CrB-type ZrAl (Cmcm): theory against experiment

Resistivity at 300 K. Calculations give 29 μΩ cm with r2SCAN. In the lab it is 105 μΩ cm (293 K).

Density. Calculations give 5.23 g/cm³ with LDA, 5.03 g/cm³ with r2SCAN+rVV10, 5.04 g/cm³ with optB86b-vdW, 5 g/cm³ with r2SCAN and 5.11 g/cm³ with PBEsol. Experiment gives 5.022 g/cm³ (X-ray density) and 5.02 g/cm³ (X-ray density, Guinier X-ray diffraction).

Band gap. Calculations give 0.00 eV with optB86b-vdW, 0.00 eV with PBEsol, 0.00 eV with HSE06, 0.00 eV with WC, 0.00 eV with r2SCAN, 0.00 eV with LDA, 0.00 eV with r2SCAN+rVV10 and 0.00 eV with PBE. Measurements give 0 eV (metallic, no gap).